Calculated properties

crystal  symmetry  theory  bulk elastic modulus [GPa]
triclinic La₅Y₁₁O₂₄  P1  r²SCAN  136
monoclinic SrB₂S₄  Cc  r²SCAN  38
orthorhombic La₄Ru₂Pd  Fdd2  r²SCAN  49
orthorhombic Cs₃NbTe₂S₂  Fmm2  r2SCAN+rVV10  14
monoclinic CuP₂O₆  C2/c  r²SCAN  34
orthorhombic Sc₆NiGa₅  Cmmm  r²SCAN  88
tetragonal MgCo₄Ga₅  P4/mmm  r²SCAN  126
rhombohedral SrNi₁₂B₆  R3̄m  r²SCAN  187